Within r2SCAN, cubic MgZrCu₂ [Fm3̄m, No. 225] is found to have a color coordinate L* of 73, a colour parameter a* of -1, a CIELAB b* (+ yellow, − blue) of 0.00 and a C*_ab of 1.

orthorhombic Sc₅CoAu₂ [Pbam, No. 55] was studied in r2SCAN, where its intensity reflection coefficient at 450 nm equals 46 %, its intensity reflection coefficient at 550 nm equals 50 %, its intensity reflection coefficient at 633 nm equals 52 % and its intensity reflection coefficient at 650 nm equals 52 %.

Within r2SCAN, La3Rh9GeB2 [P-3m1] is found to have an average volume per atom of 16.6 Å³ per atom.

Within r2SCAN, monoclinic ZrPdGe [P2₁/m, No. 11] is found to have an average QTAIM charge of Zr of 1.61 e, an average QTAIM charge of Pd of -0.80 e and an average QTAIM charge of Ge of -0.81 e.

Within r2SCAN+U, Cs3Pu4Cl12 [Im-3] is found to have a formation energy per atom of -2.35 eV/atom.

Within r2SCAN+U+rVV10, rhombohedral MnO₂ [R3̄m, No. 166] is found to have a hole eff. mass (ab plane) of 2.8 m₀ and a hole effective mass along the c axis of 18 m₀.

Within r2SCAN, monoclinic V₂CoPt₂ [C2/m, No. 12] is found to have a ρλ product along the least favorable axis of 22.0 ×10⁻¹⁶ Ω m².

PdPtZn3 [Cmcm] was studied in r2SCAN, where its bare Drude plasma energy equals 6.87 eV, its minimum unscreened ħω_p over polarizations equals 5.61 eV, its quasi-static Q_LSPR (−ε_1/ε_2) at 633 nm equals 0.72, its solar absorptance at zero transmittance equals 29 %, its visible transmittance T_vis at a film thickness of 10 nm equals 33 % and its width of the photon-energy range with hyperbolic dispersion equals 0.00 eV.

hexagonal La₃RhIr₂Sn₃ [P6̄2m, No. 189] was studied in r2SCAN, where its plasma frequency ω_p equals 2.70 eV, its root-mean-square Fermi velocity equals 2.80 ×10⁵ m/s, its ρ_0λ product equals 22.2 ×10⁻¹⁶ Ω m², its minimum plasma energy ħω_p equals 2.52 eV, its plasma frequency along the direction where it is highest equals 3.04 eV and its product of resistivity and electron mean free path along the most favourable axis equals 16.6 ×10⁻¹⁶ Ω m².

Sr2AlSbSe5 [Cmc21] was studied in r2SCAN+rVV10, where its compression modulus equals 45 GPa.

monoclinic Rb₂PaI₄Cl₂ [C2/m, No. 12] was studied in r2SCAN+rVV10, where its electron DOS effective mass equals 9.5 m₀, its electron effective density of states (Nc) at room temperature equals 7.3e+20 per cm³, its energy of the next same-spin conduction band above the lowest conduction band equals 0.01 eV, its energy distance to the bottom of the conduction band of opposite spin equals 0.51 eV, its hole DOS mass m_dh equals 20 m₀ and its N_v at room temperature equals 2.2e+21 per cm³.

Within r2SCAN+rVV10, Sn4Te2SeS [P2/m] (remark: metallic, and in good metals electrons carry most of the heat) is found to have a bulk-to-shear modulus ratio of 1.64, a longitudinal wave speed c_L of 3.91 km s⁻¹, a shear wave velocity of 2.27 km s⁻¹, an average sound speed v_avg of 2.52 km s⁻¹, a Debye temperature θ_D of 246 K and an amorphous limit of the lattice thermal conductivity of 0.50 W/m-K.

Within r2SCAN, Ba3Mg20In14 [Pm-3m] is found to have an average volume per atom of 25.1 Å³ per atom.

Ca3C3S [P1] was studied in r2SCAN, where its average volume per atom equals 17.5 Å³ per atom.

Within r2SCAN, BaSrAu2In2 [P-3m1] is found to have an intensity reflection coefficient at 450 nm of 54 %, an intensity reflection coefficient at 550 nm of 61 %, an intensity reflection coefficient at 633 nm of 61 % and an intensity reflection coefficient at 650 nm of 61 %.

Within GW (G0W0 from r2SCAN), CaZn2Si2O7·H2O [Aea2] is found to have a calculated lowest direct bandgap of 6.83 eV, a quasiparticle weight at the valence band maximum of 0.80, a quasi-particle pole strength at the conduction band bottom of 0.86, a calculated band gap with SOC of 6.78 eV and a calculated minimum direct band gap with spin-orbit coupling of 6.83 eV.